Calculated properties

compound, space group, case, method, "closest boron–aluminum distance, charge state -2 [Å]", B dopant offset from the lattice site at q = -2 [Å]
ordered In0.25Al0.75P, #215, "B-for-P substitution, ordered phase of the alloy", HSE06, 2.08, 0.03